Computed values

## CaMg3H4N4 (P2)
hybrid DFT (HSE06) results
formation energy per atom: -0.62 eV atom⁻¹